DFT results

At the LDA level, WGeSi [Cmcm, #63] shows a lattice constant a of 4.587 Å, a b lattice parameter of 7.965 Å, a cell length c of 4.583 Å, a volumetric mass density of 11.29 g/cc, a mean nearest-neighbour (NN) spacing of 2.617 Å and a shortest W–neighbor distance in the first coordination shell of 2.620 Å.
At the r²SCAN level, ordered Ge₀.₅Si₀.₅O₂ [Fmmm, #69] (P = 8 GPa) shows a lattice constant a of 5.353 Å, a b lattice parameter of 12.47 Å, a cell length c of 13.04 Å, a volumetric mass density of 2.514 g/cc, a mean nearest-neighbour (NN) spacing of 1.614 Å and a shortest O–neighbor distance in the first coordination shell of 1.583 Å.
At the PBE level, Co2PtPdSi2 [P-4m2] (+1.5% uniaxial strain along [001]) shows a lattice constant a of 3.889 Å, a cell length c of 5.541 Å, a volumetric mass density of 9.424 g/cc, a mean nearest-neighbour (NN) spacing of 2.357 Å, a shortest Pd–neighbor distance in the first coordination shell of 2.496 Å and a largest Pd–ligand distance in the first coordination shell of 2.771 Å.
According to PBE, TiRu₂IrO₈ [P2/m, #10] (uniaxial [100] strain of -0.8%) has a lattice constant a of 4.521 Å, a b lattice parameter of 3.115 Å, a cell length c of 9.174 Å, a volumetric mass density of 7.328 g/cc, a mean nearest-neighbour (NN) spacing of 1.974 Å and a shortest Ru–neighbor distance in the first coordination shell of 1.961 Å.
According to LDA, Ta₂Nb₂C₃Si [R3m, #160] (uniaxial [0001] strain of +1.5%) has a lattice constant a of 3.092 Å, a cell length c of 35.91 Å, a volumetric mass density of 10.25 g/cc, a mean nearest-neighbour (NN) spacing of 2.249 Å, a shortest Si–neighbor distance in the first coordination shell of 2.808 Å and a largest Si–ligand distance in the first coordination shell of 3.092 Å.
At the PBEsol level, MnFe2Ni9 [Cmmm] (at 6 GPa) shows a lattice constant a of 4.905 Å, a b lattice parameter of 14.71 Å, a cell length c of 3.465 Å, a volumetric mass density of 9.232 g/cc, a mean nearest-neighbour (NN) spacing of 2.437 Å and a shortest Mn–neighbor distance in the first coordination shell of 2.452 Å.
At the PBE+U level, Cr₂BiCo₃O₈ [R-3m, #166] shows a lattice constant a of 6.105 Å and a cell length c of 15.54 Å.
According to PBEsol, Ga2Al4As3Sb3 [Cm] has a lattice constant a of 18.14 Å, a b lattice parameter of 4.187 Å, a cell length c of 8.385 Å, a volumetric mass density of 4.489 g/cc, a mean nearest-neighbour (NN) spacing of 2.507 Å and a conventional unit-cell parameter β of 103.3 °.
At the PBE+U level, Eu₅NiPb₃ [P6₃/mcm, #193] shows a lattice constant a of 10.03 Å and a cell length c of 6.915 Å.
At the LDA level, a 2D sheet of ordered Hf₀.₅Zr₀.₅Se₂ (uniaxial Δa/a0 = +1%, with a the shortest lattice vector) shows a lattice constant a of 3.732 Å, a b lattice parameter of 6.370 Å, a mean nearest-neighbour (NN) spacing of 2.637 Å, a vertical distance between the top and bottom atoms of 3.118 Å, a shortest Se–neighbor distance in the first coordination shell of 2.629 Å and a largest Se–ligand distance in the first coordination shell of 2.656 Å.
At the PBE level, CuO [P4₂/mmc, #131] shows a lattice constant a of 2.958 Å, a cell length c of 5.178 Å, a volumetric mass density of 5.829 g/cc and a mean nearest-neighbour (NN) spacing of 1.966 Å. In experiments on CuO (C2/c), the density is 6.4 g/cm³ (293 to 298 K).
According to PBEsol, Ni [Fm-3m, #225] has a lattice constant a of 3.464 Å, a volumetric mass density of 9.377 g/cc, a mean nearest-neighbour (NN) spacing of 2.450 Å, a shortest Ni–neighbor distance in the first coordination shell of 2.450 Å and a largest Ni–ligand distance in the first coordination shell of 2.450 Å. As measured, it has a = 3.517 Å (fcc) and a density of 8.9 g/cm³ (cubic, 293 K).
At the LDA level, BaSrHfTiO₆ [Pmm2, #25] ((001) biaxial strain, ε = -3%) shows a lattice constant a of 5.457 Å, a b lattice parameter of 5.461 Å, a cell length c of 4.177 Å, a volumetric mass density of 7.301 g/cc, a mean nearest-neighbour (NN) spacing of 2.055 Å and a shortest Hf–neighbor distance in the first coordination shell of 1.997 Å.
According to PBEsol, BaSrZr2O6 [Amm2] has a lattice constant a of 8.309 Å, a b lattice parameter of 5.877 Å, a cell length c of 5.894 Å, a volumetric mass density of 5.808 g/cc, a mean nearest-neighbour (NN) spacing of 2.207 Å and a shortest Sr–neighbor distance in the first coordination shell of 2.689 Å.
At the PBEsol level, ordered AgCl₀.₆I₀.₄ [Immm, #71] ((001) biaxial strain, ε = +1%) shows a lattice constant a of 4.086 Å, a b lattice parameter of 5.775 Å, a cell length c of 19.50 Å, a volumetric mass density of 6.491 g/cc, a mean nearest-neighbour (NN) spacing of 2.760 Å and a shortest Cl–neighbor distance in the first coordination shell of 2.703 Å.
According to r²SCAN+D3(BJ), ZrPtS₄ [P2/m, #10] has a lattice constant a of 5.774 Å, a b lattice parameter of 3.615 Å, a cell length c of 5.919 Å, a volumetric mass density of 5.577 g/cc, a mean nearest-neighbour (NN) spacing of 2.446 Å and a conventional unit-cell parameter β of 92.19 °.
According to PBE+U, Gd₂Au₂Cu₄As₅ [I4/mmm, #139] has a lattice constant a of 3.982 Å and a cell length c of 30.71 Å.
According to PBE, MoSn₃S₈ [R-3m, #166] ((11-20) biaxial strain, ε = -1.2%) has a lattice constant a of 7.440 Å, a cell length c of 17.60 Å, a volumetric mass density of 4.144 g/cc, a mean nearest-neighbour (NN) spacing of 2.511 Å, a shortest Mo–neighbor distance in the first coordination shell of 2.447 Å and a largest Mo–ligand distance in the first coordination shell of 2.452 Å.
At the PBEsol level, YSc₂F₉ [Cmmm, #65] shows a lattice constant a of 5.828 Å, a b lattice parameter of 17.50 Å, a cell length c of 4.146 Å, a volumetric mass density of 2.748 g/cc and a mean nearest-neighbour (NN) spacing of 2.027 Å.
At the PBEsol level, a 2D sheet of ZrSnSe₄ (uniaxial Δa/a0 = -0.5%, with a the shortest lattice vector) shows a lattice constant a of 3.693 Å, a b lattice parameter of 6.686 Å, a mean nearest-neighbour (NN) spacing of 2.680 Å, a vertical distance between the top and bottom atoms of 3.202 Å, a shortest Zr–neighbor distance in the first coordination shell of 2.670 Å and a largest Zr–ligand distance in the first coordination shell of 2.712 Å.
According to PBE, LuMn₂BSi [Cmcm, #63] has a lattice constant a of 3.827 Å, a b lattice parameter of 10.39 Å and a cell length c of 6.904 Å.
At the r²SCAN level, Zr₃Si₃N₈ [R3, #146] ((0001) biaxial strain, ε = -1.2%) shows a lattice constant a of 9.131 Å, a cell length c of 6.761 Å, a volumetric mass density of 4.796 g/cc, a mean nearest-neighbour (NN) spacing of 1.799 Å, a shortest N–neighbor distance in the first coordination shell of 1.696 Å and a largest N–ligand distance in the first coordination shell of 1.974 Å.
According to PBEsol, TiVO₄ [Cmmm, #65] ((100) biaxial strain, ε = +2.4%) has a lattice constant a of 6.384 Å, a b lattice parameter of 6.658 Å, a cell length c of 2.946 Å, a volumetric mass density of 4.318 g/cc, a mean nearest-neighbour (NN) spacing of 1.937 Å and a shortest V–neighbor distance in the first coordination shell of 1.929 Å.
At the PBE level, CoCuIn₃ [P3m1, #156] ((11-20) biaxial strain, ε = +2%) shows a lattice constant a of 4.534 Å, a cell length c of 5.501 Å, a volumetric mass density of 8.071 g/cc, a mean nearest-neighbour (NN) spacing of 2.685 Å, a shortest In–neighbor distance in the first coordination shell of 2.639 Å and a largest In–ligand distance in the first coordination shell of 3.447 Å.